Computed values

DFT (r2SCAN) predicts that Ge at the Σ7 (321)[-111] symmetric tilt grain boundary in bcc Mo (substituting for Mo 0.8 Å from the boundary plane, one solute atom per 0.93 nm²) (remark: this method missed its lab check) has a ΔE_seg (bulk Mo substitutional reference, negative = exothermic segregation) of -0.43 eV.